First-principles data

| Crystal | Theory | d(ad–S), shortest, most stable site [Å] | Adsorption height at the most stable site, measured from the clean surface's topmost atom [Å] | Bader charge at the lowest-energy site [e] | Adatom local spin magnetic moment, magnitude, by Hirshfeld analysis at the energetically most favourable site [μ_B] |
|---|---|---|---|---|---|
| single Si atom adsorbed on monolayer 1T-PtS2 | r2SCAN+rVV10 | 2.24 | 1.47 | 1.06 | 0.00 |